- Tl2PtS2 [Pbam]: r2SCAN+rVV10 D_calc 9.38 g/cm3, formation energy ΔEcp relative to the most competing phases 21 meV/atom, cohesive energy (E_coh) 3.85 eV/atom
- ZnBaSb2 [Imm2, No. 44]: DFT-r2SCAN D_calc 6.05 g/cm3, formation energy ΔEcp relative to the most competing phases 0 meV/atom, cohesive energy (E_coh) 2.91 eV/atom, DOS at the Fermi level 0.07 per eV per atom [experiment: ZnBaSb2 (SrZnBi2 type, I4/mmm): density 6.12 g/cm³ (single crystal, X-ray density, X-ray diffraction)]
- Be2MgSe3 [Cc, No. 9]: r2SCAN+rVV10 D_calc 3.92 g/cm3, formation energy ΔEcp relative to the most competing phases 58 meV/atom, cohesive energy (E_coh) 4.01 eV/atom
- PbBa5P2 [C2/c, No. 15], spin-restricted: r2SCAN+rVV10 D_calc 5.08 g/cm3, cohesive energy (E_coh) 3.72 eV/atom
- inverse spinel magnesium orthostannate [Imma, No. 74]: DFT-r2SCAN D_calc 4.76 g/cm3, formation energy ΔEcp relative to the most competing phases 10 meV/atom, cohesive energy (E_coh) 5.08 eV/atom [experiment: Mg2SnO4 (spinel, Fd-3m): density 4.864 g/cm³ (X-ray density)]
- Al5Mn8Ta3 [Pm-3m, No. 221]: DFT-r2SCAN D_calc 7.97 g/cm3, formation energy ΔEcp relative to the most competing phases 18 meV/atom, cohesive energy (E_coh) 4.47 eV/atom, DOS at the Fermi level 0.40 per eV per atom
- U2TlKO6 [Fm-3m, No. 225]: DFT-r2SCAN D_calc 8.42 g/cm3, formation energy ΔEcp relative to the most competing phases 0 meV/atom, cohesive energy (E_coh) 6.08 eV/atom
- CdBi2Se4 [C2/m, No. 12]: r2SCAN+rVV10 D_calc 7.31 g/cm3, formation energy ΔEcp relative to the most competing phases 5 meV/atom, cohesive energy (E_coh) 2.98 eV/atom